DFT results

With GW (G₀W₀@r2SCAN), we obtain for substitutional Cs on the K site (CsK) in MnNaK2Cl6 (I4/m) (sublattice concentration 1/6) (remark: doubtful) a calculated widest gap near the Fermi level of 2.732 eV.
With MACE-MPA-0 (machine-learned potential), we obtain for the (11-20) AuSrP surface (P-6m2) (6.4-Å-thick slab) a surface energy of 0.8 J/m².
Calculations on the (0 0 1) perovskite CrInO3 surface (10.3-Å-thick slab) with LDA+U (remark: not the ground state) yield a largest spin moment on one atom of 2.846 μB.
With HSE, we obtain for the (0 1 0) TiScLa2O6 surface (P2_1/c) (11.3-Å-thick slab) an electron affinity of 1.7 eV.
Calculations on the (11-20) AlGaP2 surface (R-3m) (7.7-Å-thick slab) with HISS+SOC yield an electron affinity of 4.1 eV.
With GGA-PBEsol, we obtain for W5Nb2C7 (P-6m2) an elastic constant C33 of 903.1 GPa, an elastic constant C44 of 231.2 GPa and a Poisson's ratio (Hill average) of 0.240.
With HSE, we obtain for the (1 0 0) Zn4CdO5 surface (I-4) (11.0-Å-thick slab) a surface energy of 1.4 J/m².
With MS0, we obtain for AlIn5N4As2 (P3m1) a density of states within about 0.4 eV of the Fermi level of 0.145 states/eV per atom.
Calculations on a free-standing 2D crystal of W2Se3Te (Pm) (2L) with DFT-LDA (remark: doubtful) yield a work function of 5.4 eV.
Calculations on a thin film exposing the (100) face of TiHf4C5 (~7 Å thick ({310} of the parent cubic lattice), outermost C replaced by Si) with HSEsol+SOC yield a calculated band gap of 0.0 eV.
With GGA-PBEsol, we obtain for a neutral Al antisite on the Y site (AlY) (next to 6 O) in AlYCO (R-3m) (supercell size: 32 atoms, reference: pure elements) a formation energy of 2.5 eV.
Calculations on a neutral Pd monovacancy (VPd) in PdK2F3Cl (Amm2) (28-atom supercell) with r²SCAN (remark: doubtful) yield a net spin moment of the cell of 0.000 μB.